Simulation summary

PBEsol ΔSCF on r²SCAN+rVV10 geometries gives a surface O atom (bonded to Ti, and to Ti of the adsorbate; 0.3 Å above the adsorbate-free surface's top heavy atom) beside the adsorbed product of the step O-H* + Ti(OEt)4 → O-Ti(OEt)3* + EtOH on hydroxylated anatase TiO2(001) at a terminal OH coverage of 4.7 nm⁻² (coverage 0.78 × 10¹⁴ cm⁻²) (remark: its lab check passed, but had no case like this; the real surface's full reconstruction is left out; the product may have lower forms) an O 1s binding energy (referenced to the vacuum level of the adsorbate-free surface, calibrated to one measured line) of 535.45 eV and a XPS chemical shift of O 1s from the substrate component of -0.23 eV. HSE06 ΔSCF on r²SCAN+rVV10 geometries predicts that a surface O atom (bonded to 2 Hf, and to Si of the adsorbate; 0.7 Å below the adsorbate-free surface's top heavy atom; one of 2 alike) beside the adsorbed product of the step O-H* + Si2Cl6 → O-Si(SiCl3)Cl2* + HCl (SiCl3 = trichlorosilyl) on hydroxylated m-HfO2(001) at a bridging OH coverage of 7.6 nm⁻² (coverage 0.95 × 10¹⁴ cm⁻²) (remark: its lab check passed, but had no case like this; the product may have lower forms) has an O 1s binding energy (referenced to the vacuum level of the adsorbate-free surface, calibrated to one measured line) of 535.54 eV and a XPS chemical shift of O 1s from the substrate component of 0.23 eV. r²SCAN ΔSCF on r²SCAN+rVV10 geometries gives a surface O atom (bonded to Si; accepting an H bond from O; 0.7 Å below the adsorbate-free surface's top heavy atom) beside intact adsorbed OH on amorphous SiO2 with 4.1 OH groups/nm² (coverage 0.69 × 10¹⁴ cm⁻²) (remark: its lab check passed, but had no case like this; one small patch, and a learned potential made the glass; the surface is metastable, as it has a lower form; a bond of the surface opens; less sure, as electrons probably drifted into a level that the hole pulls down; about the mean of a spin-split line) an O 1s binding energy (referenced to the vacuum level of the adsorbate-free surface, calibrated to one measured line) of 539.66 eV, a XPS chemical shift of O 1s from the substrate component of 1.46 eV and a screening component of the substrate-referenced oxygen 1s binding-energy shift of 0.44 eV. r²SCAN ΔSCF on r²SCAN+rVV10 geometries predicts that a surface O atom (bonded to 2 Al, and to Ga of the adsorbate; level with the adsorbate-free surface's top heavy atom; one of 2 alike) beside the adsorbed product of the step O-H* + O-GaMe2* → (O)2GaMe* + CH4 (earlier: GaMe3 binds at O-H and loses Me as CH4) on hydroxylated alpha-phase Al2O3 (0001) with 15.3 × 10¹⁴ bridging OH groups per cm² (coverage 0.73 × 10¹⁴ cm⁻²) (remark: its lab check passed, but had no case like this; the product may have lower forms) has an O 1s binding energy (referenced to the vacuum level of the adsorbate-free surface, calibrated to one measured line) of 534.01 eV, a XPS chemical shift of O 1s from the substrate component of -0.23 eV, an initial-state contribution to the substrate-referenced oxygen 1s binding-energy shift of -0.41 eV and a screening component of the substrate-referenced oxygen 1s binding-energy shift of 0.18 eV.